First-principles data

r²SCAN predicts that YPd2Bi in Fm-3m has a computed band gap of 0.00 eV.

r²SCAN predicts that the Ta-Mo compound Ta7Mo5 in Cmmm, no. 65 has a G of 75 GPa and a Young's modulus of 203 GPa.

HSE06+D3 predicts that AlInAuCuTe4 in I-4, no. 82 has a mean atomic volume of 28.8 Å3/atom.

r²SCAN predicts that CdAlSbS in P3m1 has a density ρ of 4.46 g cm⁻³ and an E_coh per atom of 3.11 eV per atom.

r²SCAN+U+rVV10 gives a (100)-oriented surface of NiMgSiO4 in Pnma, no. 62 an electron affinity at the semilocal level of 1.70 eV and a semilocal ionization energy of 6.10 eV.

RPBE gives a (131)-oriented surface of Gd-Co-Ga compound GdCoGa2 in Cmmm, no. 65 a CH3 adsorption energy using the revised PBE functional of Hammer, Hansen and Nørskov of 0.49 eV.

HSE predicts that Cs2ZnSnTe4 in I-42m has a computed smallest valence-to-conduction band separation at the same k-point of 2.08 eV and a computed band gap including spin-orbit coupling of 1.25 eV.

r²SCAN predicts that the Zr-Co-Cu compound Zr4CoCu3 in Pmm2, no. 25 has a mean atomic volume of 17.3 Å3/atom.

r²SCAN+rVV10 gives the La-In-Bi compound La2InBi4 in P-4m2, no. 115 a G of 26 GPa and a Young's modulus of 66 GPa.

r²SCAN gives the barium gold oxide BaAuO2 in C2/m, no. 12 a conduction-band density of states effective mass of 6.85 m₀, a DOS effective mass md* for holes of 1.30 m₀, a minimum energy separation to the next conduction band for states near the CBM of 1.29 eV, a smallest principal value of the conduction-band effective mass tensor of 0.83 m₀, a m*e along the heaviest axis of 3.99 m₀ and a splitting between the spin-up and spin-down conduction band minima of 0.00 eV.

HSE06+D3 gives a neutral selenium vacancy defect (Vac_{Se}) in SbSe2 in C2/m, no. 12 a change in net spin moment caused by a single vacancy of 0.00 Bohr magnetons.

r²SCAN predicts that Nb2Te2Se in C2/m, no. 12 has a density ρ of 7.30 g cm⁻³, a formation energy with respect to competing phases of 30 meV/atom, an E_coh per atom of 4.68 eV per atom and a density of states at the Fermi level of 0.32 per eV per atom.

r²SCAN+rVV10 gives the lanthanum iridium oxide La6Ir2O in P21/c, no. 14 a mean atomic volume of 27.2 Å3/atom.

r²SCAN+rVV10 predicts that AuIn8As7S32 in P1 has a bulk modulus K of 22 GPa.

r²SCAN predicts that a (111)-oriented surface of Nb-Zn-Al compound NbZn2Al in P4/mmm, no. 123 has a vacuum work function of 4.58 eV.

r²SCAN predicts that Sc2S in P4/nmm has a formation energy from the elements of -1.40 eV per atom.